{"compound": "Pd5Cu2Au", "space_group": "I4/mmm, No. 139", "method": "DFT (r2SCAN)", "volume [Å³ per atom]": 14.4}
{"compound": "Hf4W2C3P3", "space_group": "C2/c, No. 15", "method": "DFT (r2SCAN)", "volume [Å³ per atom]": 14.1}
{"compound": "Rb2PbZr3O8", "space_group": "R3m, No. 160", "method": "DFT (r2SCAN)", "volume [Å³ per atom]": 17.9}
{"compound": "RbK2AmV2O8", "space_group": "P-3m1, No. 164", "method": "DFT (r2SCAN)", "volume [Å³ per atom]": 17.3}
{"compound": "PbGaBrCl4", "space_group": "C2/m, No. 12", "method": "r2SCAN+rVV10", "volume [Å³ per atom]": 33.3}
{"compound": "PaHSeCl", "space_group": "R3m", "method": "r2SCAN+rVV10", "volume [Å³ per atom]": 21.5}
{"compound": "CaLa2Pt2", "space_group": "P4/mbm, No. 127", "method": "DFT (r2SCAN)", "volume [Å³ per atom]": 26.6}
{"compound": "RbAgThTe3", "space_group": "Cmcm, No. 63", "method": "r2SCAN+rVV10", "volume [Å³ per atom]": 35.0}
{"compound": "SrPd6Ga4", "space_group": "P-6m2", "method": "DFT (r2SCAN)", "volume [Å³ per atom]": 16.7}
{"compound": "Nb3V8Sn", "space_group": "P3m1", "method": "DFT (r2SCAN)", "volume [Å³ per atom]": 15.2}
{"compound": "Nb2MnRh9", "space_group": "P4/mmm, No. 123", "method": "DFT (r2SCAN)", "volume [Å³ per atom]": 14.2}
{"compound": "RbCdUBr6", "space_group": "P-31c, No. 163", "method": "r2SCAN+U", "volume [Å³ per atom]": 39.5}
{"compound": "RbAuScTe3", "space_group": "P21/m, No. 11", "method": "r2SCAN+rVV10", "volume [Å³ per atom]": 32.0}
{"compound": "Sc3MgC", "space_group": "Pm-3m, No. 221", "method": "DFT (r2SCAN)", "volume [Å³ per atom]": 19.6}
{"compound": "Na2PuZr2Se6", "space_group": "C2/m, No. 12", "method": "r2SCAN+rVV10", "volume [Å³ per atom]": 25.6}
{"compound": "Ca3Mg11", "space_group": "Immm, No. 71", "method": "DFT (r2SCAN)", "volume [Å³ per atom]": 27.3}
{"compound": "C12H22O2", "space_group": "P21, No. 4", "method": "r2SCAN+rVV10", "volume [Å³ per atom]": 7.8}
{"compound": "La6ScZn2", "space_group": "C2/m, No. 12", "method": "DFT (r2SCAN)", "volume [Å³ per atom]": 30.7}
{"compound": "SrScGa4", "space_group": "P6/mmm, No. 191", "method": "DFT (r2SCAN)", "volume [Å³ per atom]": 21.9}
{"compound": "Cu2Mn(PO4)2", "space_group": "P1, No. 1", "method": "r2SCAN+U", "volume [Å³ per atom]": 11.4}
{"compound": "Ti6RhBi2", "space_group": "P-62m, No. 189", "method": "DFT (r2SCAN)", "volume [Å³ per atom]": 18.9}
{"compound": "HfMnFe4", "space_group": "F-43m", "method": "DFT (r2SCAN)", "volume [Å³ per atom]": 13.4}
{"compound": "BaRuGe2", "space_group": "P21/m, No. 11", "method": "DFT (r2SCAN)", "volume [Å³ per atom]": 22.6}
{"compound": "K2NiPd2O6", "space_group": "C2/m, No. 12", "method": "r2SCAN+U", "volume [Å³ per atom]": 13.4}